Simulation summary

We ran r2SCAN+rVV10 on a tetragonal Tm3S4(100) slab in I4/mmm and found that its surface energy is 0.8 J/m2.
We ran r²SCAN on post-perovskite calcium tin oxide (temperature: 300) and found that its lattice thermal conductivity in its best direction at 300 K by the Boltzmann equation in r2SCAN is 18.69 W/(m K), its mean lattice thermal conductivity with one isotope of each element at 300 K by the Boltzmann equation in r2SCAN is 12.76 W/(m K), its share of the heat-carrying phonons' scattering that is by four-phonon collisions at 300 K by the Boltzmann equation in r2SCAN is 6.1 %, its free path beyond which half of the heat is carried at 300 K by the Boltzmann equation in r2SCAN is 25.5 nm, its lattice thermal conductivity along a at 300 K by the Boltzmann equation in r2SCAN is 18.69 W/(m K) and its lattice thermal conductivity along b at 300 K by the Boltzmann equation in r2SCAN is 7.52 W/(m K). Measurements on CaSnO3 (Pnma) find a thermal conductivity of 0.0302 W/(cm K) (ceramic, 317.9 K, sample density 5.08 g/cm3, water absorption 0.57%, longitudinal heat flow).
We ran r2SCAN+U on orthorhombic Cs4FeRuO6 in Amm2 and found that its density is 4.67 g/cm³ and its energy above competing phases is 95 meV/atom.
When triclinic Be12SiB6 in P1 is calculated with r²SCAN, the net magnetic moment is 0.0 μB/atom.
We ran r2SCAN+U on O3-sodium cobalt oxide and found that its volume is 9 Å³/atom.
When cubic CoNi3Be4 in Im-3m is calculated with r2SCAN+rVV10, the volume is 9 Å³/atom.
We ran r²SCAN on tetragonal Cs2NaCu5Se6 in P-4m2 and found that its contrast of the reflectance between polarisations at 555 nm is 2 points.
We ran r2SCAN+U on cubic Sm2Mn2O7 in Fd-3m and found that its highest vibration at Γ, without the longitudinal shift is 658 cm⁻¹, its share of the strongest infrared line in the strength of all is 64 %, its strength of the strongest infrared line is 8426 km/mol per formula unit, its strength per volume of all the infrared lines is 102.85 km/mol per Å³ and its frequency of the strongest infrared line is 427 cm⁻¹.
When cubic perovskite lithium strontium hydride is calculated with r2SCAN+rVV10, the volume is 11 Å³/atom.
When the (116) surface of Zr2Si3 in I-4m2 is calculated with r²SCAN, the surface energy is 1.7 J/m2.
When tetragonal Ba4Sr4PbFe4Hf2O16Br6 in P-4m2 (carriers: holes) is calculated with HSE06 with spin-orbit coupling where it matters, averaged at 300 K, over all directions (remark: without spin-orbit coupling), the mean hole mass in HSE06 is 0.36 mₑ.
We ran r2SCAN+rVV10 on orthorhombic ordered K2AgIn0.25Al0.75As2 in P222 and found that its volume is 25 Å³/atom.
We ran AMSET without the carriers' screening of phonons (r2SCAN's bands fitted to HSE06's, with spin-orbit coupling) on CdSb2 in P21/c and found that its Seebeck coefficient with 10¹⁹ holes per cm³ at 600 K by AMSET is 309 μV/K and its rate at which polar phonons scatter holes in the pure crystal at 600 K is 40.4 per ps.
We ran r²SCAN on cubic PdGe2 in Fm-3m and found that its net magnetic moment is 0.0 μB/atom.
We ran r²SCAN on NiGe in P63/mmc and found that its formation energy is -0.2 eV/atom.
When monoclinic Cs2BaPbV2O8 in P21 is calculated with r²SCAN, the net magnetic moment is 0.0 μB/atom.
We ran r2SCAN+U, at 300 K with vibrations on monoclinic Zn3FeB6O13 in Cm and found that its volume at 300 K with vibrations by r2SCAN+U is 9.20 Å³ per atom.
When trigonal Li2ThP2 in P-3m1 is calculated with r2SCAN+rVV10, the calculated band gap is 1.5 eV.
We ran Boltzmann equation in r2SCAN, with Al's mass set to 9 on tetragonal Al2GeSe in I-42d (temperature: 300, mass of: Al, mass: 9.0) and found that its share of the lattice thermal conductivity that is tunnelling between modes at 300 K by the Boltzmann equation in r2SCAN, with one element's mass changed is 1.00 %, its share of the heat-carrying phonons' scattering that is by four-phonon collisions at 300 K by the Boltzmann equation in r2SCAN, with one element's mass changed is 8.0 %, its free path beyond which half of the heat is carried at 300 K by the Boltzmann equation in r2SCAN, with one element's mass changed is 201.0 nm, its lattice thermal conductivity along a at 300 K by the Boltzmann equation in r2SCAN, with one element's mass changed is 34.93 W/(m K), its lattice thermal conductivity along b at 300 K by the Boltzmann equation in r2SCAN, with one element's mass changed is 34.93 W/(m K) and its lattice thermal conductivity along c at 300 K by the Boltzmann equation in r2SCAN, with one element's mass changed is 30.51 W/(m K).
We ran HSE on orthorhombic V2Ir2Ge7Si2 in Imm2 and found that its calculated band gap is 0.7 eV.
When Pb4Hf3TiO12 in Pm is calculated with r²SCAN, the volume is 14 Å³/atom.
We ran HSE on SrLaYSe4 in I212121 and found that its volume is 26 Å³/atom.
When rhombohedral Ac4AsS3 in R-3m is calculated with r²SCAN, the volume is 30 Å³/atom.
We ran r²SCAN on monoclinic Sr3LaTi4N8 in P21/m and found that its shear modulus is 57 GPa and its Young's modulus is 150 GPa.
We ran r²SCAN on BaS8 in C2/c and found that its formation energy is -0.5 eV/atom.
When AgZnSbTe4 in I-4 is calculated with r²SCAN, the net magnetic moment is 0.0 μB/atom.
We ran r²SCAN on a hexagonal V3CoBe3B2(10-12) slab in P-62m (spin-paired calculation) and found that its surface energy is 3.5 J/m2.
When rhombohedral Ca3Al2C2O2 in R-3m is calculated with HSE, the calculated least direct gap is 2.89 eV, the density is 3.19 g/cm³ and the energy above competing phases is 4 meV/atom.
When monoclinic Pb4Sn2TaAsO13 in C2 (temperature: 300) is calculated with r²SCAN, the lattice thermal conductivity along c at 300 K by the Boltzmann equation in r2SCAN is 1.01 W/(m K).
We ran r²SCAN on rhombohedral TiNbRu2 in R-3m and found that its density is 9.43 g/cm³, its cohesive energy is 6.45 eV/atom and its states at Fermi level is 0.947 per eV per atom.
When Sc2Ge2O7 in Fd-3m is calculated with r²SCAN, the density is 5.20 g/cm³, the energy above competing phases is -8 meV/atom and the cohesive energy is 6.02 eV/atom.
When trigonal LaGaN2 in P3121 is calculated with r²SCAN, the formation energy is -1.1 eV/atom.